Cs4In3PuBr12 [No. 229] by r2SCAN+U => In quadrupolar coupling constant CQ (absolute value) 123 MHz, highest In NQR frequency 20.4 MHz
MgGaAlS4 [Imma] by r²SCAN => avg. Bader vol. (Mg) 5.3 Å³, avg. Bader vol. (Ga) 13.0 Å³, avg. Bader vol. (Al) 4.8 Å³, avg. Bader vol. (S) 27.0 Å³
Na3LaSm2Se6 [No. 12] by r2SCAN+rVV10 shifted to the HSE06 gap (remark: 4f levels left out) => energy at which direct absorption first reaches 1 per micrometre 3.36 eV, calculated absorption threshold measured from the band-gap energy 0.70 eV, energy at which direct absorption first reaches 10 per micrometre 3.42 eV, α at 589 nm (direct transitions only) 0.00 per μm, ideal solar cell efficiency for a 0.5 μm thick absorber with direct absorption only 1.7 %
Cu11Zn [No. 10] by r²SCAN => calculated band gap 0.00 eV
LaAuGa [No. 12] by r²SCAN => density of states at the Fermi level 0.54 per eV per atom
Mg2Zr [I4/mmm] by r²SCAN => highest spin moment in any atom-centred sphere 0.51 Bohr magnetons
La4ScAg5 [P4/mmm] by r²SCAN => number of electrons in occupied 5d states per La atom 2.3, centroid of the occupied La 5d PDOS (EF = 0) -1.68 eV, number of electrons in occupied 4f states per La atom 0.1, centroid of the occupied La 4f PDOS (EF = 0) -1.49 eV, number of electrons in occupied 3d states per Sc atom 1.7, centroid of the occupied Sc 3d PDOS (EF = 0) -1.60 eV
Pd4Cu5Au [No. 123] by r²SCAN => imaginary dielectric function ε2 (interband only) at 3 eV 9.6, imaginary dielectric function ε2 (interband only) at 5 eV 5.4
V5MnRu4 [No. 123] by r²SCAN => bulk modulus 195 GPa
Ba2CrN3 [No. 2] by r²SCAN => number of electrons in occupied 5p states per Ba atom 5.9, centroid of the occupied Ba 5p PDOS (E_VBM = 0) -13.11 eV, number of electrons in occupied 3d states per Cr atom 4.3, centroid of the occupied Cr 3d PDOS (E_VBM = 0) -3.52 eV, number of electrons in occupied 2p states per N atom 4.2, centroid of the occupied N 2p PDOS (E_VBM = 0) -3.04 eV
KHSeO3 [No. 2] by r²SCAN => number of electrons in occupied 2p states per O atom 4.9, centroid of the occupied O 2p PDOS (E_VBM = 0) -2.55 eV
Zr2GaBi3 [No. 115] by r²SCAN => zirconium 4d density of states at the Fermi energy per eV per zirconium atom 0.61, gallium 4s density of states at the Fermi energy per eV per gallium atom 0.060, gallium 4p density of states at the Fermi energy per eV per gallium atom 0.27, bismuth 6s density of states at the Fermi energy per eV per bismuth atom 0.018, bismuth 6p density of states at the Fermi energy per eV per bismuth atom 0.23
AgScGeS3 [Pnma] by r2SCAN shifted to the HSE06 gap => calculated absorption threshold measured from the band-gap energy 0.39 eV, energy at which direct absorption first reaches 10 per micrometre 2.37 eV, α at 589 nm (direct transitions only) 1.3 per μm, ideal solar cell efficiency for a 0.5 μm thick absorber with direct absorption only 19.4 %
Au6ZnGa2 [No. 12] by r²SCAN => number of electrons in occupied 5d states per Au atom 9.7, centroid of the occupied Au 5d PDOS (EF = 0) -4.65 eV, number of electrons in occupied 3d states per Zn atom 10, centroid of the occupied Zn 3d PDOS (EF = 0) -7.75 eV, number of electrons in occupied 4s states per Ga atom 1.4, centroid of the occupied Ga 4s PDOS (EF = 0) -6.48 eV
Y5AgS4 [C2/m] by r²SCAN => G 45.5 GPa, E-modulus 116 GPa, negative ratio of transverse to axial strain 0.27, calculated density 5.11 g/cc, bulk modulus B 85.6 GPa, A^U 1.2
C6H12Cl2CuN4O4 [No. 14] by r2SCAN+rVV10 => density of states effective mass for electrons 19 m_0, conduction band effective density of states Nc at room temperature 2e+21 cm⁻³, gap to the next-higher conduction band in the same spin channel 0.00 eV, separation between the spin-up and spin-down conduction band minima 2.31 eV, hole effective mass 18 m_0, density-of-states mass md* for holes 13 m_0
ZrCo3B [Pm-3m] by r²SCAN => plasma frequency 1.50 eV, rms Fermi velocity ⟨v_F²⟩^(1/2) 1.73 ×10⁵ m/s, figure of merit ρ0λ 47.6 ×10⁻¹⁶ Ω m²
CsAg2YCl6 [R3] by r2SCAN+rVV10 shifted to the HSE06 gap => n(E ⊥ c) at 589 nm 1.84, refractive index n in the crystallographic c direction at λ = 589 nm 1.86
Sc2AgGa3 [No. 156] by r²SCAN => number of electrons in occupied 3d states per Sc atom 1.9, centroid of the occupied Sc 3d PDOS (EF = 0) -1.93 eV, number of electrons in occupied 4d states per Ag atom 9.6, centroid of the occupied Ag 4d PDOS (EF = 0) -5.57 eV, number of electrons in occupied 4s states per Ga atom 1.1, centroid of the occupied Ga 4s PDOS (EF = 0) -6.99 eV
SrSbO3 [No. 14] by r²SCAN => energy above the ground-state hull 128 meV/atom, crystal binding energy relative to isolated atoms 4.77 eV per atom, calculated density 5.97 g/cc, formation energy per atom including spin-orbit coupling -2.187 eV per atom
RbK4Np3O12 [No. 229] by r²SCAN => cell volume per atom 16.9 Å^3/atom
AgBr2Cl5 [No. 1] by r2SCAN+rVV10 => hole mass 4° off the c-axis 1.3 m_0, hole eff. mass (9° from [1−10]) 2.0 m_0, hole eff. mass (9° from [11−1]) 6.2 m_0
Tl3Bi3TiSe8 [No. 166] by r2SCAN+rVV10 => NN Ti–Se separation 2.62 angstrom, NN Bi–Se separation 2.92 angstrom, NN Tl–Se separation 3.19 angstrom
RaSiO2(OH)2 [P21/c] by r²SCAN => number of electrons in occupied 1s states per H atom 0.3, centroid of the occupied H 1s PDOS (E_VBM = 0) -6.81 eV, number of electrons in occupied 3p states per Si atom 1.0, centroid of the occupied Si 3p PDOS (E_VBM = 0) -3.85 eV, number of electrons in occupied 2p states per O atom 5.2, centroid of the occupied O 2p PDOS (E_VBM = 0) -2.39 eV